* bare Ru(0001), reaction Hf(NMe2)4 → C8H23HfN4* + H* (by C-H scission; Hf(NMe2)4 = tetrakis(dimethylamido)hafnium) at a full inhibitor layer of benzenethiol (bound by PhSH → C6H5* + S* + ½ H2; 1.9 per nm²), less one molecule per cell,, 1.57 nm² cell: r2SCAN+rVV10 Bader net atomic charge of the reacting Ru at the saddle point 0.10 e, Bader net atomic charge of the reacting C at the saddle point 0.18 e, Bader net atomic charge of the reacting H at the saddle point -0.05 e